Calculated properties

WC predicts that the (111) facet of fluorite-type Sn₂Pt (11.2-Å-thick slab) has a γ_surf of 0.72 J/m^2.